DFT results

[PBEsol with a finer k-mesh on r²SCAN+rVV10 geometries] short-circuited Mo(110)/Pca2_1-Hf₀.₅Zr₀.₅O₂(001)/Mo(110) heterostructure, 8 cation planes thick, ordered alloy, bcc Mo strained to fit the film, abrupt single-domain model, polarization counted from cubic fluorite, with 1 O removed for each outermost cation at its top interface, polarized toward the top interface (remark: not checked against measurements; includes any change in the interface's reconstruction): energy relative to the stoichiometric interface (O₂ reference at 0 K, uncorrected) = 4.51 eV per O removed
[LDA on r²SCAN+rVV10 geometries] short-circuited Ru(0001)/Pca2_1-Hf₀.₅Zr₀.₅O₂(111)/Ru(0001) heterostructure, 6 cation planes thick, ordered alloy, hcp Ru strained to fit the film, abrupt single-domain model, polarization counted from cubic fluorite, with 1/2 O removed for each outermost cation at its top interface, polarized toward the top interface (remark: not checked against measurements; includes any change in the interface's reconstruction): energy relative to the stoichiometric interface (O₂ reference at 0 K, uncorrected) = 3.95 eV per O removed
[r²SCAN+rVV10] a shorted capacitor of polar (Pca21) Hf0.5Zr0.5O2 (001) between W(110) electrodes, 8 cation planes thick, ordered alloy, bcc W strained to fit the film, abrupt single-domain model, polarization counted from cubic fluorite, with 1/2 O removed for each outermost cation at its top interface, polarized away from the top interface (remark: not checked against measurements; includes any change in the interface's reconstruction): energy relative to the stoichiometric interface (O₂ reference at 0 K, uncorrected) = 4.48 eV per O removed
[PBEsol with a finer k-mesh on r²SCAN+rVV10 geometries] a shorted capacitor of polar (Pca21) Hf0.5Zr0.5O2 (001) between Ti-ended TiN(111) electrodes, 8 cation planes thick, ordered alloy, rock-salt TiN strained to fit the film, abrupt single-domain model, polarization counted from cubic fluorite, with 1 O removed for each outermost cation at its top interface, polarized toward the top interface (remark: not checked against measurements; an energy is sensitive to spin; the reference film became distorted at an interface; includes any change in the interface's reconstruction): energy relative to the stoichiometric interface (O₂ reference at 0 K, uncorrected) = 5.38 eV per O removed